Computed values

* La3Si3Cl2 (C2/m), holes: r²SCAN+SOC (remark: The undoped crystal's own electrons and holes change the coefficient by 10 μV/K or more up to 10²¹ per cm³ at 300 K, up to 10²¹ at 600 K and up to 10²¹ at 900 K, and the second set's often at heavier doping and lower temperature too. Those values, of which some even have their sign reversed, hang on the overlap, and on giving electrons and holes the same relaxation time. r2SCAN can close a real gap. HSE06 gives these bands no gap) S (600 K, doping 1e+18 cm⁻³) -15 μV/K, S (600 K, doping 1e+19 cm⁻³) -15 μV/K, S (600 K, doping 1e+20 cm⁻³) -15 μV/K, S (600 K, doping 1e+21 cm⁻³) -22 μV/K
* CaIr$_{2}$Al$_{2}$ (P4/mbm, #127): DFT (r2SCAN) magnitude of C$_{Q}$(Ir) 533 MHz, highest zero-field quadrupole resonance frequency of the Ir nuclei 306 MHz
* cadmium pyroborate (Cd$_{2}$B$_{2}$O$_{5}$) (P$\bar{1}$, #2), Ge$_{B}$, site 2i at 0.33 0.33 0.66, in the growth that favours it most: r²SCAN with HSE06 band edges formation energy for E$_{F}$ in the middle of the band gap 0.77 eV
* SrPdZnGa$_{2}$ (I$\bar{4}$m2, #119): DFT (r2SCAN) (remark: metallic, and in good metals electrons carry most of the heat) ratio of bulk modulus to shear modulus 3.98, longitudinal elastic wave velocity (v$_{l}$) 3.73 km/s, v$_{t}$ 1.62 km/s, v$_{m}$ 1.83 km/s, T$_{Debye}$ 200 K, κ$_{L}$,min 0.52 W/m·K
* silver metasilicate (Ag$_{2}$SiO$_{3}$) (P2$_{1}$2$_{1}$2$_{1}$, #19), As$_{Si}$, in equilibrium with the phases into which the crystal would decompose: r²SCAN with HSE06 band edges defect formation energy at the valence band maximum (q = +1) -0.08 eV
* TaNi$_{2}$Au (I$\bar{4}$m2, #119), 197Au Mössbauer parameters: DFT (r2SCAN) Au Mössbauer ΔE$_{Q}$ -0.93 mm/s, V$_{zz}$ at the Au nucleus -8.74 ×10²¹ V/m², Au-site field-gradient asymmetry parameter 0.00
* V$_{6}$IrAl (Amm2, #38): DFT (r2SCAN) V$_{zz}$ at the Ir nucleus -5.91 ×10²¹ V/m², Ir-site field-gradient asymmetry parameter 0.46, magnitude of C$_{Q}$(Ir) 117 MHz, highest zero-field quadrupole resonance frequency of the Ir nuclei 60.3 MHz
* BaFe$_{4}$Sb$_{2}$O$_{12}$ (I4/m, #87): r²SCAN+SOC local orbital moment on Fe for spin quantisation along the c axis 0.016 Bohr magnetons, Fe orbital moment for magnetization along the a axis 0.015 Bohr magnetons